DFT results

* HgGeTe2 (R-3m): r2SCAN+rVV10 density 8.21 g/cm³, energy relative to the most stable decomposition products 63 meV per atom, E_coh per atom 2.50 eV/atom, total density of states (TDOS) at EF 0.38 per eV per atom
* AgCoGe (P2₁/c, monoclinic): r²SCAN density 8.93 g/cm³, energy relative to the most stable decomposition products 78 meV per atom, E_coh per atom 3.82 eV/atom, total density of states (TDOS) at EF 0.21 per eV per atom
* TbSb2 (P4/nmm): r2SCAN+rVV10 density 8.15 g/cm³, total density of states (TDOS) at EF 0.409 per eV per atom
* indium monoselenide (I4/mcm, tetragonal): r2SCAN+rVV10 density 5.84 g/cm³, energy relative to the most stable decomposition products 91 meV per atom, E_coh per atom 3.24 eV/atom, total density of states (TDOS) at EF 0.12 per eV per atom; vs experimental value: InSe (phase not stated): density 5.55 g/cm³
* Al₂PdBaO₅ (I2₁2₁2₁, orthorhombic): r²SCAN density 4.87 g/cm³, energy relative to the most stable decomposition products 145 meV per atom, E_coh per atom 5.63 eV/atom
* Co₂Fe₃Dy (P6/mmm, hexagonal): r²SCAN density 8.63 g/cm³, energy relative to the most stable decomposition products 64 meV per atom, total density of states (TDOS) at EF 0.53 per eV per atom
* alpha-cristobalite germanium dioxide: r²SCAN density 3.94 g/cm³, energy relative to the most stable decomposition products 72 meV per atom, E_coh per atom 4.93 eV/atom; vs experimental value: GeO2 (phase not stated): cohesive energy 5.01 eV per atom (heats of formation); GeO2 (α, tetragonal, P42/mnm): density 6.239 g/cm³ (293 K)
* AgFe2CrOF8 (Pnma): r2SCAN+U density 4.38 g/cm³, energy relative to the most stable decomposition products 46 meV per atom
* GaMo₃C₂ (P6₃/mmc, hexagonal): r²SCAN density 8.71 g/cm³, energy relative to the most stable decomposition products 65 meV per atom, E_coh per atom 5.93 eV/atom, total density of states (TDOS) at EF 0.46 per eV per atom
* ZnCo₂ (P3̄m1, trigonal): r2SCAN+rVV10 density 8.90 g/cm³, E_coh per atom 3.86 eV/atom, total density of states (TDOS) at EF 0.567 per eV per atom
* BiTeS₄ (P1̄, triclinic): r2SCAN+rVV10 density 4.41 g/cm³, energy relative to the most stable decomposition products 56 meV per atom, E_coh per atom 3.03 eV/atom
* SiSe3 (P21/c): r2SCAN+rVV10 density 3.76 g/cm³, energy relative to the most stable decomposition products 52 meV per atom, E_coh per atom 3.56 eV/atom